Calculations on ScCuF6 (R-3m) with hybrid DFT (HSE06) yield a theoretical band gap Eg of 2.78 eV.